First-principles data

bare (-111) surface of monoclinic ZrO2, reacted Zr(NMe2)4 (split into C6H18N3Zr (on O and Zr) and C2H6N (on Zr)), at a coverage of 0.75/nm² / r2SCAN on r2SCAN+rVV10 geometries (remark: other products may be lower) / change in vacuum level on adsorption (after minus before) -0.76 eV